formula & space group & method & remark & result \\
\hline
monoclinic ClCsFe$_{3}$Na$_{2}$O$_{14}$P$_{4}$ & C2/c & r²SCAN+U & - & Cs-site V$_{zz}$ 8.97 ×10²¹ V/m²; EFG asymmetry parameter η at the Cs site 0.33; absolute value of the nuclear quadrupole coupling constant of cesium 0.744 MHz; highest Cs NQR frequency 0.158 MHz; Na-site V$_{zz}$ -0.82 ×10²¹ V/m²; EFG asymmetry parameter η at the Na site 0.38 \\
monoclinic Ba$_{3}$Ga$_{2}$ & C2/c & DFT (r2SCAN) & - & reflectivity (450 nm) 44 %; reflectivity (550 nm) 47 %; reflectivity (633 nm) 49 %; reflectivity (650 nm) 49 % \\
tetragonal Ag$_{2}$CdSiTe$_{4}$ & I$\bar{4}$2m & r²SCAN+rVV10 & - & effective mass of conduction electrons within the a–b plane 0.10 mₑ; electron effective mass along [001] 0.12 mₑ \\
orthorhombic AgBaMg$_{2}$ & Cmcm & DFT (r2SCAN) & - & CIELAB lightness 83; a* value -4; color parameter b* -8; metric chroma C*$_{ab}$ 9 \\
trigonal N$_{3}$TmY$_{2}$ & P$\bar{3}$m1 & hybrid DFT (HSE06) & 4f levels left out & computed minimum vertical gap between the valence and conduction bands 1.56 eV \\
monoclinic Ca$_{3}$Fe$_{2}$O$_{14}$Si$_{4}$ & C2/c & r²SCAN+U & - & formation enthalpy -2.94 eV per atom \\
hexagonal O$_{19}$Ta$_{7}$Y & P$\bar{6}$c2 & DFT (r2SCAN) & - & B/G ratio 3.55; speed of longitudinal sound waves 5.78 km s⁻¹; transverse sound velocity 2.62 km s⁻¹; Debye velocity 2.95 km s⁻¹; θ$_{D}$ 380 K; κ$_{min}$ 1.1 W/(m K) \\
tetragonal BaGeRhSn$_{2}$ & I4mm & DFT (r2SCAN) & - & ⟨ε$_{2}$^inter⟩ (800–2500 nm) 38 \\
V2Ni9Zn & P4/mmm & DFT (r2SCAN) & - & formation enthalpy -0.21 eV per atom \\
monoclinic La$_{2}$O$_{7}$Zr$_{2}$ & C2/m & DFT (r2SCAN) & - & average QTAIM charge of La 2.18 e; average QTAIM charge of Zr 2.58 e; average QTAIM charge of O -1.36 e \\
rhombohedral Al$_{4}$Ir$_{2}$LaRu & R$\bar{3}$m & DFT (r2SCAN) & - & hyperbolic bandwidth 0.00 eV; ⟨ε$_{2}$^inter⟩ (800–2500 nm) 29 \\
Y2MgZn16 & R3m & DFT (r2SCAN) & - & average QTAIM charge of Y 1.61 e; average QTAIM charge of Mg 1.53 e; average QTAIM charge of Zn -0.30 e \\
tetragonal Au$_{3}$MnPd$_{12}$ & P4/mmm & DFT (r2SCAN) & - & density of electronic states at ε$_{F}$ 0.92 per eV per atom \\
Sn(CH3)2(SCN)2 & Pmmn & r²SCAN+rVV10 shifted to the HSE06 gap & - & optical absorption edge at 1 μm⁻¹ (direct transitions only) 5.07 eV; computed offset of the absorption onset above the band gap 0.14 eV; optical absorption edge at 10 μm⁻¹ (direct transitions only) 5.16 eV; direct optical absorption coefficient α at λ = 589 nm 0.00 per μm; ideal PCE at 0.5 μm absorber thickness (direct transitions only) 0.0 % \\
monoclinic Ga$_{2}$La$_{8}$Sb & C2/m & DFT (r2SCAN) & - & density of electronic states at ε$_{F}$ 0.96 per eV per atom \\
tetragonal CdF$_{4}$Pb & P4/mmm & hybrid DFT (HSE06) & - & computed energy gap 4.57 eV \\